First-principles data

* InSb3S6, 2D sheet: r²SCAN (remark: doubtful) ionization energy 5.7 eV
* WMoS4, sheet, -0.5% biaxial strain in its plane: r²SCAN ionization energy 6.0 eV
* MgCdCl4, sheet, -0.75% biaxial strain in its plane: HSE06@PBE ionization energy 8.8 eV
* WMoSe4, 2D sheet, uniaxial strain ε_yy = +2.4%, y in-plane and ⊥ shortest lattice vector: GGA-PBE ionization energy 5.2 eV
* BiSbSeTe2, 2D sheet, biaxial in-plane strain ε = +1.5%: r2SCAN+D3(BJ) (remark: doubtful) ionization energy 5.5 eV
* MoS3 (molybdenum(VI) sulfide), 2D sheet: HSE06@PBE ionization energy 7.1 eV
* Sb2SeTe2, 2D sheet: PBE+D3(BJ) ionization energy 5.0 eV
* Hf2TiS6, 2D sheet, biaxial in-plane strain ε = +1.5%: rev-vdW-DF2 ionization energy 6.4 eV
* Sb4Se3Te3, 2D sheet: HSE06@PBE ionization energy 5.4 eV
* Ge2SSe, 2D sheet: PBE0@PBE ionization energy 4.8 eV
* BN (boron nitride), 2D sheet: HSE06@PBE ionization energy 6.6 eV
* WSeTe, sheet: GGA-PBEsol ionization energy 4.9 eV
* PbBi2Se4, 2D sheet, uniaxial strain ε_yy = +3%, y in-plane and ⊥ shortest lattice vector: r²SCAN ionization energy 6.2 eV
* VOCl, sheet, -1% biaxial strain in its plane: r2SCAN+rVV10 ionization energy 5.7 eV
* Sn2PNCl2, 2D sheet: GGA-PBEsol (remark: doubtful) ionization energy 5.7 eV
* MoSe2 (molybdenum(IV) selenide), 2D sheet, biaxial in-plane strain ε = -3%: HSE ionization energy 5.6 eV
* CrI3, sheet, +1.5% biaxial strain in its plane: GGA-PBEsol ionization energy 5.7 eV
* Zn2SeTe, 2D sheet, using the Sn2SeTe cell parameters: GGA-PBEsol (remark: doubtful: a control may not isolate what it is meant to, or may not be quite as described) ionization energy 5.6 eV
* Bi2Sb4Se6Te3, 2D sheet, biaxial in-plane strain ε = +2.4%: HSE06@PBE ionization energy 6.0 eV
* Ge4SeS7, 2D sheet: r²SCAN (remark: doubtful) ionization energy 6.4 eV
* W2Se3S, 2D sheet: GGA-PBEsol (remark: doubtful) ionization energy 5.1 eV
* PbBr2 (lead dibromide), 2D sheet: LDA ionization energy 7.0 eV
* InSe (indium(II) selenide), 2D sheet, uniaxially strained in-plane by +1.6%, normal to a shortest lattice vector, remaining dimensions unchanged: r²SCAN ionization energy 6.2 eV
* ZrMo2O8 (zirconium(IV) molybdate), 2D sheet: PBE+U ionization energy 8.8 eV